Computed values

crystal & space group & functional & crystal density [g/cm³] & average nearest-neighbor distance [angstrom] & mean bond length at the Ag site for 6-fold coordination [angstrom] & mean bond length at the K site for 6-fold coordination [angstrom] \\
\hline
tetragonal potassium dichloroargentate(I) & P4/mmm & PBEsol & 3.691 & 2.892 & 2.904 & 2.904 \\